DFT results

Task: estimate the GGA-PBE result for the (11-20) surface of GdEuO2 [R3m] (3.8 Å film).
Answer: surface energy 0.47 J/m2

Q: What does GGA-PBEsol give for the (0001) surface plane of corundum-type indium(III) oxide (9.7 Å thick layer)?
A: The surface energy is 1.21 J/m2.

Task: estimate the GGA-PBEsol result for the (110) surface of BaSrCa8 [P4/m] (6.2 Å film).
Answer: surface energy 0.57 J/m2

Task: estimate the PET-MAD-S 1.6 (machine-learned potential) result for the (11-20) surface plane of ordered Cd₀.₇₅Hg₀.₂₅Se₀.₂₅Te₀.₇₅ [R3m, No. 160] (11.3 Å thick layer).
Answer: surface energy 0.25 J/m2

Task: estimate the SevenNet-0 (machine-learned potential) result for the (1 0 0) surface plane of Co₃Pd [Imm2, No. 44] (5.1 Å thick layer).
Answer: surface energy 2.25 J/m2

Task: estimate the SevenNet-0 (machine-learned potential) result for the (0 0 1) surface plane of ε-iron monosilicide [P2₁3, No. 198] (8.8 Å thick layer).
Answer: surface energy 1.81 J/m2

Task: estimate the r²SCAN result for the (11-20) surface plane of wurtzite indium nitride (9.0 Å thick layer).
Answer: surface energy 1.53 J/m2

Task: estimate the SevenNet-0 (machine-learned potential) result for the (1 1 0) surface plane of niobium (Nb) [Im-3m, No. 229] (11.7 Å thick layer).
Answer: surface energy 2.42 J/m2
Measurements on Nb (Im-3m) find a mean surface energy of 2.1 J/m² (high temperature, printed temperature unit doubtful).

Task: estimate the GGA-PBEsol result for the (1 0 0) surface plane of Ta₃WN₄ [Imm2, No. 44] (5.8 Å thick layer).
Answer: surface energy 3.03 J/m2

Task: estimate the GGA-PBE result for the (10-10) surface of Be2GaTi3 [P-3m1] (7.3 Å film) (remark: doubtful: it includes the strain energy of another functional's geometry).
Answer: surface energy 2.06 J/m2

Q: What does r²SCAN give for the (1 1 0) surface plane of Sb₂AsS₂ [C2/m, No. 12] (14.7 Å thick layer) (remark: doubtful: it includes the strain energy of another functional's geometry)?
A: The surface energy is 0.52 J/m2.

Task: estimate the revTPSS result for the (110) surface of alpha-CsCl [Pm-3m] (11.5 Å film) (remark: doubtful: it includes the strain energy of another functional's geometry).
Answer: surface energy 0.13 J/m2

Q: What does r²SCAN give for the (1 0 0) surface plane of TaMoN [P4/nmm, No. 129] (6.1 Å thick layer) (remark: doubtful: it includes the strain energy of another functional's geometry)?
A: The surface energy is 3.31 J/m2.

Task: estimate the GGA-PBE result for the (10-10) surface plane of K₂HgAs [P6₃/mmc, No. 194] (4.5 Å thick layer) (remark: doubtful: it includes the strain energy of another functional's geometry).
Answer: surface energy 0.11 J/m2

Q: What does GGA-PBEsol give for the (1 1 0) surface plane of strontiofluorite (strontium fluoride) (14.3 Å thick layer)?
A: The surface energy is 0.58 J/m2.
In experiments on SrF2 (fluorite, Fm-3m), the surface energy is 0.42 J/m² (controlled cleavage).

Task: estimate the r²SCAN result for the (100) surface of CaCo2P2 [I4/mmm] (5.7 Å film) (remark: doubtful: it includes the strain energy of another functional's geometry).
Answer: surface energy 1.55 J/m2